First-principles data

α-PbO2-type TiO2 with 1 La and 1 Sb both substituting for Ti per 16 formula units, lowest-energy configuration found, zero stress by HSE06 on r²SCAN+rVV10 geometries (remark: the same calculation in r2SCAN+rVV10 missed its lab check; the rutile cell is partly reconstructed; the rutile cell can't hold a distortion that may lower it; the α-PbO2-type cell is partly reconstructed; these methods wrongly put other TiO2 phases below rutile; the α-PbO2-type cell's phonons weren't tested) -> ΔE_tot w.r.t. the rutile-type phase -43.8 meV per formula unit
anatase TiO2 co-doped with 2 Ga and 1 Mo on Ti sites per 16 formula units, lowest-energy configuration found, zero stress by DFT (PBEsol) (remark: the same calculation in r2SCAN+rVV10 missed its lab check; these methods wrongly put other TiO2 phases below rutile) -> ΔE_tot w.r.t. the rutile-type phase -24.3 meV per formula unit
anatase TiO2 co-doped with 1 Dy and 1 Ta on Ti sites per 16 formula units, lowest-energy configuration found, zero stress by HSE06 on r²SCAN+rVV10 geometries (remark: the same calculation in r2SCAN+rVV10 missed its lab check; the rutile cell can't hold a distortion that may lower it; the frozen 4f shell biases this method; these methods wrongly put other TiO2 phases below rutile) -> ΔE_tot w.r.t. the rutile-type phase -85.6 meV per formula unit
anatase TiO2 co-doped with 1 Zn and 2 Sb on Ti sites per 16 formula units, lowest-energy configuration found, zero stress by DFT (PBEsol) (remark: the same calculation in r2SCAN+rVV10 missed its lab check; the rutile cell can't hold a distortion that may lower it; these methods wrongly put other TiO2 phases below rutile) -> ΔE_tot w.r.t. the rutile-type phase -7.1 meV per formula unit
anatase TiO2 co-doped with 1 In and 1 Sb on Ti sites per 16 formula units, lowest-energy configuration found, zero stress by HSE06 on r²SCAN+rVV10 geometries (remark: the same calculation in r2SCAN+rVV10 missed its lab check; the rutile cell can't hold a distortion that may lower it; these methods wrongly put other TiO2 phases below rutile) -> ΔE_tot w.r.t. the rutile-type phase -55.7 meV per formula unit